freestanding (100)-oriented HfO2 thin film 7 cation layers thick, cut from the ferroelectric orthorhombic Pca2_1 phase, polar axis [001], no adsorbates; one-shot HSE06 on r2SCAN+rVV10 orbitals and geometries (remark: not checked against measurements); surface energy (mean of both faces) 1.53 J/m2; energy relative to the bulk monoclinic (P21/c) phase 417.5 meV per cation; energy of the crystal that it was cut from relative to the bulk monoclinic (P21/c) phase 71.9 meV per cation
a free-standing (100) film of 6 cation layers cut from polar orthorhombic (Pca21) Hf0.5Zr0.5O2, polar axis c, Hf and Zr in alternate planes, at +3% biaxial strain, bare; r2SCAN+rVV10 (remark: not checked against measurements; it may have no barrier to the lower form; only metastable); surface energy (mean of both faces, relative to the equally strained crystal) 2.07 J/m2; energy relative to the bulk monoclinic (P21/c) phase without strain 705.0 meV per cation; energy above the lowest structure found for this film 148 meV per cation; vacuum level at the polarization's positive face minus that at its negative face 0.48 eV
free-standing (-111) slab of monoclinic (P21/c) ZrO2 with 8 cation layers, each surface carrying 4 added H2O per 44 Å²; LDA on r2SCAN+rVV10 geometries (remark: the same calculation in r2SCAN+rVV10 missed its lab check); surface energy (mean of both faces, relative to the crystal and free H2O at 0 K) -0.81 J/m2; energy change from the bare film (per H2O taken up, negative if favorable) -1.455 eV